When TiSc3N4 (Cmmm) is calculated with MACE-MPA-0 (machine-learned potential) (remark: without LO-TO splitting), the highest optical phonon frequency at Γ is 639 1/cm.

When VMoS2Se2 (P3m1) (at 4 GPa) is calculated with LDA, the DOS within ~0.2 eV of EF is 0.491 states/eV per atom, the spin polarisation near the Fermi level is -9.84 % and the largest single-site spin moment (m_max) is 0.276 Bohr magnetons.

When MnPdLaGe2 (I-4m2) (at 10 GPa) is calculated with PBEsol+SOC, the calculated energy band gap is 0.0 eV.

We ran PBEsol on NiCo5Pt2Ge4 (Fmm2) and found that its theoretical density is 11.24 g/cm^3, its average distance from each atom to its closest neighbor is 2.350 Å, its lattice parameter a is 7.140 Å, its b is 7.147 Å, its c is 11.97 Å and its mean Ni–neighbor distance (9 nearest neighbors) is 2.466 Å.